formula, symmetry, method, result
MgHgS₂, Pmc2₁, MACE-MPA-0 (machine-learned potential), G_Hill 15.96 GPa; E_VRH 43.34 GPa; Poisson's ratio (Voigt–Reuss–Hill average) 0.358; longitudinal wave velocity of the polycrystalline aggregate 3.884 km s⁻¹; S-wave velocity of the polycrystalline material 1.827 km s⁻¹; θ_D from elastic constants 209.1 K
PtNiCuAl₃, P3m1, MACE-MPA-0 (machine-learned potential), G_Hill 34.14 GPa; E_VRH 95.59 GPa; c11 242.3 GPa; c12 128.7 GPa; c13 103.7 GPa; c33 276.0 GPa
Hf₂VC₂, R3̄m, PET-OMat-S (machine-learned potential), G_Hill 75.33 GPa; E_VRH 198.2 GPa; c11 364.8 GPa; c12 92.65 GPa; c13 82.98 GPa; c33 363.2 GPa
MgZnGa, P63/mmc, PET-OMat-S (machine-learned potential), G_Hill 13.74 GPa; E_VRH 37.68 GPa; c11 88.13 GPa; c12 48.78 GPa; c13 37.43 GPa; c33 47.33 GPa
CuPdP, F-43m, MACE-MPA-0 (machine-learned potential), G_Hill 33.19 GPa; E_VRH 90.83 GPa; c11 158.7 GPa; c12 93.04 GPa; c44 33.44 GPa; Poisson's ratio (Voigt–Reuss–Hill average) 0.368
Sc₂LaSi₆, P6/mmm, PBEsol, G_Hill 29.82 GPa; E_VRH 80.64 GPa; c11 138.4 GPa; c12 107.2 GPa; c13 61.19 GPa; c33 108.4 GPa
HfAu₄Zn₃, P4/mmm, PET-OMAD-S (machine-learned potential), G_Hill 23.44 GPa; E_VRH 66.41 GPa; c11 181.2 GPa; c12 83.18 GPa; c13 130.0 GPa; c33 145.5 GPa
Ba₄SrAu₂S₇O, Cm, MACE-MPA-0 (machine-learned potential), G_Hill 15.57 GPa; E_VRH 40.98 GPa; highest phonon frequency at q = 0 for the cell used in the calculation 492.1 cm^-1; mixing enthalpy with respect to I4/mmm Ba₄SrAu₂O₈ and I4/mmm Ba₄SrAu₂S₈ 21.41 meV per atom; Poisson's ratio (Voigt–Reuss–Hill average) 0.316; longitudinal wave velocity of the polycrystalline aggregate 3.337 km s⁻¹
Hf3Pd, P4/mmm, PET-OMat-S (machine-learned potential), G_Hill 47.09 GPa; E_VRH 125.1 GPa; c11 182.3 GPa; c12 80.38 GPa; c13 104.6 GPa; c33 148.6 GPa
Ga₄PAs₂Sb, P4̄2m, LDA, G_Hill 42.43 GPa; E_VRH 106.8 GPa; c11 114.1 GPa; c12 53.63 GPa; c13 53.76 GPa
Zn₂ScSn, P4/mmm, PET-OMat-S (machine-learned potential), G_Hill 38.28 GPa; E_VRH 96.10 GPa; c11 118.5 GPa; c12 60.73 GPa; c13 28.15 GPa; c33 120.5 GPa
SrPdBr₆, R3̄, PBEsol, G_Hill 7.81 GPa; E_VRH 21.35 GPa; c11 38.18 GPa; c12 19.51 GPa; c13 20.73 GPa
Rb₅AuO₂Te, P4/mmm, SevenNet-l3i5 (machine-learned potential), G_Hill 8.23 GPa; E_VRH 21.67 GPa; c11 33.98 GPa; c12 8.10 GPa; c13 12.15 GPa; c33 47.87 GPa
InGa₄AlNP₅, Cm, PBEsol, G_Hill 50.38 GPa; E_VRH 127.3 GPa; highest phonon frequency at q = 0 for the cell used in the calculation 549.0 cm^-1; mixing enthalpy with respect to Cm In₅AlNP₅ and Cm Ga₅AlNP₅ -37.70 meV per atom; Poisson's ratio (Voigt–Reuss–Hill average) 0.264; empirical-model Hv 7.607 GPa
Mg₂SiGeBi₄, I4̄, AM05, G_Hill 13.36 GPa; E_VRH 35.64 GPa; c11 50.25 GPa; c12 30.12 GPa; c13 30.09 GPa; c33 42.82 GPa
2H-CuGaO2, P63/mmc, PBEsol, G_Hill 62.02 GPa; E_VRH 165.7 GPa; c11 245.2 GPa; c12 87.74 GPa; c13 107.4 GPa